{"compound": "hexagonal SrIr₃B₂", "space_group": "No. 191", "method": "HSE06", "lowest q = 0 optical phonon frequency ν_opt (minus sign if imaginary) [1/cm]": 100.4}
{"compound": "triclinic PSe₂S₃F", "space_group": "No. 1", "method": "PET-MAD-S 1.6+D3(BJ) (machine-learned potential)", "lowest q = 0 optical phonon frequency ν_opt (minus sign if imaginary) [1/cm]": 22.49}
{"compound": "hexagonal ScAgGa", "space_group": "No. 187", "system": "[11̄00] axis strained uniaxially by +1.5%", "method": "HISS", "lowest q = 0 optical phonon frequency ν_opt (minus sign if imaginary) [1/cm]": 96.61}
{"compound": "trigonal Na₃In₃SeS₅", "space_group": "No. 157", "method": "PET-OMAD-S (machine-learned potential)", "lowest q = 0 optical phonon frequency ν_opt (minus sign if imaginary) [1/cm]": 78.74}
{"compound": "TiCuAl2", "space_group": "Fm-3m", "method": "N12", "lowest q = 0 optical phonon frequency ν_opt (minus sign if imaginary) [1/cm]": 183.6}
{"compound": "rhombohedral In₄NAs₂P", "space_group": "No. 160", "method": "PET-OMat-S (machine-learned potential)", "lowest q = 0 optical phonon frequency ν_opt (minus sign if imaginary) [1/cm]": 33.34}
{"compound": "WCu5", "space_group": "P-62m", "method": "PET-OMAD-S (machine-learned potential)", "lowest q = 0 optical phonon frequency ν_opt (minus sign if imaginary) [1/cm]": 104.3}
{"compound": "monoclinic Zr₂CoSi₂", "space_group": "No. 12", "system": "[100] axis strained uniaxially by -1%", "method": "r2SCAN", "lowest q = 0 optical phonon frequency ν_opt (minus sign if imaginary) [1/cm]": 125.1}